First-principles data

When Hf4Te3Se (I4mm) is calculated with r2SCAN+D3(BJ), the density of states within about 0.4 eV of the Fermi level is 0.580 states/eV per atom, the highest zone-centre vibration of the computed cell is 179.9 cm⁻¹ and the energy of mixing from HfTe and HfSe in the P4/nmm structure is 14.27 meV/atom.